Calculated properties

Q: What does PBEsol against the same structure give for anti-CdI2-type Ti₂O (space group P3̄m1) (compare: structure)?
A: The PBEsol energy relative to the lower-energy structure in its trial report is 28 meV/atom.

Q: What does r2SCANh give for RuP8 (space group C2/m)?
A: The computed energy gap is 0.3 eV.

Q: What does r2SCAN+rVV10 give for rhombohedral Ba₂Rh₃Pt (space group R3̄m)?
A: The calculated density is 10.72 g/cc, the formation energy ΔEcp relative to the most competing phases is -8 meV/atom, the cohesive energy Ec is 5.05 eV atom⁻¹ and the N(EF) is 0.78 per eV per atom.

Q: What does at 0 K, r2SCAN give for monoclinic LaTiNbO₆ (space group Pc)?
A: The max. clamped EO coefficient rij is 17.37 pm/V, the clamped n³r along the optimal direction is 212.6 pm/V and the largest clamped electro-optic figure of merit n³r/ε with ε along the field is 4.08 pm/V.

Task: estimate the GGA-PBEsol result for cubic Li₂AuSn (space group F4̄3m).
Answer: clean-limit coherence length 5814 nm, product λ⟨ω²⟩ of EPC constant and mean square phonon frequency 157 meV², clean-limit London penetration depth 35 nm and logarithmic average phonon frequency ω_log 10.6 meV

Q: What does HSE give for orthorhombic NaVWO₆ (space group Ima2)?
A: The computed min. direct gap is 3.60 eV.

Q: What does r²SCAN give for hexagonal Mg₆RhAl₂ (space group P6̄2m)?
A: The integrated solar absorptance A_sol of an optically flat surface is 25 %, the plasmonic figure of merit −ε′/ε″ at 532 nm is 0.74, the R at 532 nm is 70 % and the light transmittance τv of a layer of thickness 10 nm under daylight illumination is 18 %.

Q: What does r2SCAN, from the optical spectrum give for tetragonal Tl₃Cu₂Se₃ (space group P4mm) (wavelength: 633, thickness: 10)?
A: The intraband plasma energy ħω_p is 2.02 eV.